DFT results

When adsorbed SiH<sub>4</sub> on bare W(110) (coverage 0.88 per nm², reacted: split into SiH3 (on W) and H (on W), 1 Si-H bond opened) is calculated with r²SCAN+rVV10 (remark: this method missed its lab check; other products may be lower), the reactive adsorption energy from the gas (negative if exothermic) is -3.58 eV.
When B2H6 adsorbed on bare monoclinic ZrO2(-111) (coverage 0.75 per nm², reacted: 1 of its B on 1 O, 3 of its H on 1 Zr, 1 of its B on 1 Zr, rearranged, and in the adsorbate 1 B-H bond opened) is calculated with rev-vdW-DF2//r²SCAN+rVV10 (remark: not checked against measurements; other products may be lower), the reactive adsorption energy from the gas (negative if exothermic) is -1.55 eV.